Simulation summary

Within rev-vdW-DF2, monolayer WS2 on a polar monolayer of α-In2Se3 (√7×√7 on 2×2 cells, rotated by 19°, the polar layer strained to fit, as the polar layer's dipole switches from away from WS2 to toward it) (remark: not checked against measurements) is found to have a change in the electric potential rise from the lower to the upper vacuum region of 2.003 V, a ΔCBO (WS2 CBM − polar-layer CBM) of -0.905 eV and an average ESP shift at WS2 sites relative to polar-layer sites of 0.929 V.
Within r2SCAN+rVV10, a two-layer heterojunction with Bi2Se3 above and polar α-In2Se3 below (1×1 overlayer on a 1×1 polar layer strained to match it, going from the state polarized away from Bi2Se3 to the state polarized toward it) (remark: not checked against measurements) is found to have a change in the electric potential rise from the lower to the upper vacuum region of 2.510 V.